* Ta [Im-3m], (100) equi-biaxial tensile straining with free Poisson relaxation perpendicular to the plane: DFT (r2SCAN) length of the most stretched Ta–Ta bond at 4% biaxial strain 3.435 Å, length of the most stretched Ta–Ta bond at 5% biaxial strain 3.468 Å, length of the most stretched Ta–Ta bond at 6% biaxial strain 3.501 Å, length of the most stretched Ta–Ta bond at 8% biaxial strain 3.567 Å, length of the most stretched Ta–Ta bond at 10% biaxial strain 3.633 Å, length of the most stretched Ta–Ta bond at 12% biaxial strain 3.699 Å